DFT results

## B19 TiAu (space group Pmma), +1.5% biaxial strain in the (001) plane
r2SCAN+rVV10 results
remark: doubtful: the average over energy may be far from the value at the Fermi level itself, and can even change the other way
density of states within about 0.2 eV of the Fermi level: 0.752 states/eV per atom